DFT results

crystal; case; method; result
[Mg(NH3)(OH)(H2O)4]⁺ dissolved in water; octahedral, singlet; ωB97M-V/SMD//B3LYP-D4 with no outer waters; "intrinsic atomic orbital charge on Mg 1.65 e; intrinsic atomic orbital charge on the ammonia ligand 0.07 e; mean intrinsic atomic orbital charge per water ligand 0.05 e; intrinsic atomic orbital charge on the hydroxide ligand -0.90 e; intrinsic atomic orbital charge on the most positive H 0.429 e"
[Mg(C4H4O6)(H2O)5] dissolved in water; "octahedral, singlet, ligand bound by 1 carboxyl O, protonated at alcohol O ×2; ligand, in any protonation state: L-tartrate"; ωB97M-V/SMD//B3LYP-D4 with no outer waters; "intrinsic atomic orbital charge on Mg 1.65 e; intrinsic atomic orbital charge on the L-tartrate ligand -1.68 e; mean intrinsic atomic orbital charge per water ligand 0.01 e; intrinsic atomic orbital charge on the most positive H 0.434 e"